Within PBEsol on rescaled r2SCAN geometries, cleavage on the (100) plane of copper dialuminide (CuAl2) (I4/mcm) (C16 structure, a cut that shares one atomic plane's atoms between the two sides, with Al outermost on both sides) (remark: not checked against measurements) is found to have a relaxed work of separation W_sep in the 1×1 surface cell (both surfaces combined) of 3.11 J m⁻².
Within PBEsol on rescaled r2SCAN geometries, cleavage on the (311) plane of carbon (C) (Fd-3m) (cut between atomic planes 0.80 Å apart, reconstructed in a cell of 4.36 × 5.03 Å at 107°) (remark: not checked against measurements; may be of another magnetic state) is found to have an ideal work of separation to form two relaxed surfaces in the most favorable configuration found with r2SCAN of 9.42 J m⁻².
Within RPBE on rescaled r2SCAN geometries, cleavage on the (010) plane of TiSi (Pnma) (FeB-type structure, axes b < c < a, cut between atomic planes 1.82 Å apart, with Ti and Si outermost on both sides) (remark: not checked against measurements) is found to have a relaxed work of separation W_sep in the 1×1 surface cell (both surfaces combined) of 3.47 J m⁻², a rigid W_sep (both faces together, unrelaxed) of 3.85 J m⁻² and a σ_max of the rigid traction–separation curve (estimated at the r²SCAN peak position) of 29.8 GPa.
Cleavage on the (210) plane of zirconium monocarbide (ZrC) (Fm-3m) (with a stepped cut in a cell of 4.71 × 10.54 Å) was studied in r2SCAN (remark: not checked against measurements), where its ideal work of separation to form two relaxed surfaces in the most favorable configuration found with r2SCAN equals 4.75 J m⁻².
Cleavage on the (111) plane of CdS (F-43m) (with a stepped cut in a cell of 8.31 × 8.31 Å at 60°) was studied in HSE06 on r2SCAN geometries (remark: not checked against measurements; may depend on the slab's thickness), where its ideal work of separation to form two relaxed surfaces in the most favorable configuration found with r2SCAN equals 1.123 J m⁻².
Cleavage on the (111) plane of aluminum antimonide (AlSb) (F-43m) (cut between atomic planes 2.67 Å apart, with Al outermost on one side and Sb on the other) was studied in PBEsol on rescaled r2SCAN geometries (remark: not checked against measurements; the clean faces are a reconstruction, which may need heat to form; may depend on the slab's thickness), where its relaxed work of separation W_sep in the 1×1 surface cell (both surfaces combined) equals 1.808 J m⁻².
Cleavage on the (100) plane of HfO2 (P42/nmc) (tetragonal structure, cut between atomic planes 1.79 Å apart, with Hf and O outermost on both sides) was studied in r2SCAN (remark: not checked against measurements; may depend on the slab's thickness), where its relaxed work of separation W_sep in the 1×1 surface cell (both surfaces combined) equals 2.99 J m⁻².
Cleavage on the (10-14) plane of aluminium oxide (Al2O3) (R-3c) (corundum-type structure, a cut that shares one atomic plane's atoms between the two sides, with O outermost on both sides) was studied in r2SCAN (remark: not checked against measurements), where its relaxed work of separation W_sep in the 1×1 surface cell (both surfaces combined) equals 4.76 J m⁻².
Cleavage on the (010) plane of disilicon dinitride oxide (Si2N2O) (Cmc2_1) (sinoite structure, axes c < b < a, cut between atomic planes 1.37 Å apart, with N outermost on both sides) was studied in r2SCAN (remark: not checked against measurements), where its relaxed work of separation W_sep in the 1×1 surface cell (both surfaces combined) equals 4.55 J m⁻², its rigid W_sep (both faces together, unrelaxed) equals 6.26 J m⁻², its critical cleavage stress σ_c for rigid separation equals 50.7 GPa, its crack opening at the maximum of the traction–separation curve equals 0.45 Å and its ideal work of separation per severed bond (no relaxation) equals 4.21 eV.
Cleavage through a sheet of Ga on Cu sites in the (100) plane of copper (Cu) (Fm-3m) (3.92 Ga per nm² or 1 per 4 primitive cells of the plane, neutral cell, cut between atomic planes 1.79 Å apart) was studied in RPBE on rescaled r2SCAN geometries (remark: not checked against measurements), where its ideal work of separation to form two relaxed surfaces equals 2.29 J m⁻².
Within r2SCAN+rVV10 on r2SCAN geometries, cleavage through a sheet of Cu on Ru sites in the (0001) plane of Ru (P63/mmc) (7.9 Cu per nm² or 1 per 2 primitive cells of the plane, neutral cell, cut between atomic planes 2.13 Å apart) (remark: not checked against measurements; r2SCAN probably overstates the clean faces' magnetism) is found to have an ideal work of separation to form two relaxed surfaces of 5.52 J m⁻².
Within r2SCAN, cleavage on the (111) plane of Cu3Pd (Pm-3m) (L12 structure, cut between atomic planes 2.12 Å apart, with Cu and Pd outermost on both sides) (remark: not checked against measurements) is found to have a relaxed work of separation W_sep in the 1×1 surface cell (both surfaces combined) of 3.01 J m⁻², a rigid W_sep (both faces together, unrelaxed) of 3.04 J m⁻², a critical cleavage stress σ_c for rigid separation of 22.0 GPa, a crack opening at the maximum of the traction–separation curve of 0.45 Å and an ideal work of separation per severed bond (no relaxation) of 0.37 eV.